* Ga5AlN6 in R3, biaxially strained by -0.8% in the (0001) plane: PET-OMat-S (machine-learned potential) E(ε) − E(0) 1.992 meV/atom, mean in-plane normal stress in the tension-positive convention -3.429 GPa
* W2Mo2Se7Te in Pm, biaxially strained by +1% in the (001) plane: GFN1-xTB (tight binding) E(ε) − E(0) 1.999 meV/atom, mean in-plane normal stress in the tension-positive convention 1.615 GPa
* Cd2Zn2S3Se in P3m1, +1% uniaxial strain along [0001]: MACE-MPA-0 (machine-learned potential) E(ε) − E(0) 0.635 meV/atom, σ (uniaxial, tension positive) 0.847 GPa
* cesium hexafluorosilicate in Fm-3m, ε_[111] = -1%, uniaxial: PET-MAD-S 1.6 (machine-learned potential) E(ε) − E(0) 0.110 meV/atom, σ (uniaxial, tension positive) -0.195 GPa
* Sn2SSe, 2D sheet, uniaxial strain of +3.2% in the sheet plane, transverse to the shortest primitive vector: DFT (PBE) E(ε) − E(0) 0.966 meV/atom, 2D uniaxial stress σ (positive in tension) 0.529 N/m
* platinum dialuminide in I4/mmm, biaxially strained by -3% in the (001) plane: EAM (force field) (remark: doubtful: it relaxed to a cell whose proportions differ from the given one's by over 8%) E(ε) − E(0) 9.901 meV/atom, mean in-plane normal stress in the tension-positive convention -3.002 GPa
* calcium chloride, 2D sheet, biaxial in-plane strain ε = +2.4%: r2SCAN meta-GGA E(ε) − E(0) 4.551 meV/atom, mean in-plane 2D stress (positive = tensile) 0.732 N/m
* LiH in Fm-3m, +3.6% shear strain between [110] and [001]: MACE-MPA-0 (machine-learned potential) E(ε) − E(0) 1.611 meV/atom, shearing stress (τ) 1.811 GPa
* In2GaSe2S, 2D sheet, +1.5% uniaxial strain along the shortest lattice vector, other dimensions fixed: DFT (PBEsol) E(ε) − E(0) 1.253 meV/atom, 2D uniaxial stress σ (positive in tension) 0.890 N/m
* chromium sulfide bromide, 2D sheet, +2.4% in-plane uniaxial strain perpendicular to the shortest lattice vector, other dimensions fixed: PET-OMat-S (machine-learned potential) E(ε) − E(0) 4.657 meV/atom, 2D uniaxial stress σ (positive in tension) 2.107 N/m
* Fe6GaSn in P4/mmm, +2.25% [100]/[001] shear strain: SevenNet-0 (machine-learned potential) E(ε) − E(0) 1.731 meV/atom, shearing stress (τ) 1.884 GPa
* Ca2TiGeN4 in I-4, ε_[100] = -2%, uniaxial: PET-OMAD-S+D3(BJ) (machine-learned potential) E(ε) − E(0) -6.484 meV/atom, σ (uniaxial, tension positive) -1.836 GPa
* Ag2AsO3F in C2/c, ε_[100] = -3%, uniaxial: SevenNet-0 (machine-learned potential) E(ε) − E(0) 1.032 meV/atom, σ (uniaxial, tension positive) -0.673 GPa
* Sc2InAlN4 in P2/m, ε_[001] = +2.25%, uniaxial: MACE-MPA-0 (machine-learned potential) E(ε) − E(0) 5.528 meV/atom, σ (uniaxial, tension positive) 7.007 GPa
* GaScO3 in Cm, +3.6% shear strain between [001] and [010]: DFT (PBEsol) E(ε) − E(0) 2.694 meV/atom, shearing stress (τ) 2.133 GPa
* LiAgF2 in R-3m, -3% uniaxial strain along [1-100], other dimensions held: RPBE E(ε) − E(0) 2.453 meV/atom, σ (uniaxial, tension positive) -2.023 GPa
* stannite copper cadmium tin selenide in I-42m, biaxially strained by +1% in the (001) plane: DFT (PBE) E(ε) − E(0) 0.544 meV/atom
* Ga4TeSe3 in P3m1, +1% uniaxial strain along [0001], other dimensions held: SevenNet-0+D3(BJ) (machine-learned potential) E(ε) − E(0) 0.308 meV/atom, σ (uniaxial, tension positive) 0.368 GPa
* hafnium titanate in C2/m, +4.5% [010]/[001] shear strain: PET-MAD-S 1.6 (machine-learned potential) E(ε) − E(0) 3.443 meV/atom, shearing stress (τ) 1.981 GPa
* Ba2PbSnO6 in P4/mmm, (001)-plane biaxial strain: +3%, cell clamped out of plane: PET-OMAD-S (machine-learned potential) E(ε) − E(0) 23.18 meV/atom, mean in-plane normal stress in the tension-positive convention 7.603 GPa
* famatinite Cu3SbS4 in I-42m, biaxially strained by +1.5% in the (001) plane: DFT-LDA E(ε) − E(0) 2.295 meV/atom, mean in-plane normal stress in the tension-positive convention 1.266 GPa
* AlGaP2 in P-4m2, ε_[110] = -0.75%, uniaxial: DFT-LDA E(ε) − E(0) 0.323 meV/atom, σ (uniaxial, tension positive) -0.687 GPa
* perovskite lanthanum indate, ε_[010] = -0.75%, uniaxial: MACE-MPA-0 (machine-learned potential) E(ε) − E(0) 0.332 meV/atom, σ (uniaxial, tension positive) -0.994 GPa
* Hf5Al2C3 in R-3m, ε_[11-20] = -2.4%, uniaxial: DFT (PBE) E(ε) − E(0) 8.906 meV/atom, σ (uniaxial, tension positive) -7.526 GPa